First-principles data

PBEsol predicts that Co3YB2 (P6/mmm) (external pressure of 5 GPa) has a calculated bandgap of 0.00 eV. Measurements on Co3YB2 (P6/mmm) at ambient pressure find a band gap of 0 eV (a metal, no gap).

LDA gives Ni2Cr (Immm) (constrained to the MoNi2 lattice) a density of states N(E) averaged over approximately EF ± 0.2 eV of 1.100 states/eV per atom and a mean Fermi velocity ⟨vF⟩ of 2.457 10⁵ m/s.